First-principles data

With HSE06-D3(BJ)//r2SCAN+rVV10, we obtain for the etch step (*Ge)2(*SiH)Ge• + IF5(g) → (*Ge)2(*SiH)GeF + IF4(g) (the dangling bond taking F from IF5) on (100) surface of Si0.5Ge0.5 in the 2×1 reconstruction with one H at each end of every dimer (1.22 nm² surface cell) (remark: its k-points omit Γ, so the gap may be too wide; one random arrangement of the alloy) a calculated electronic gap of the starting thin slab model, counting surface states of 1.24 eV, a position of the slab's highest filled level prior to reaction, with the vacuum level set to zero of -5.15 eV, a lowest unoccupied level of the slab relative to the vacuum level before reaction of -3.92 eV and a calculated thin-slab band gap including surface states at the transition state of 0.93 eV.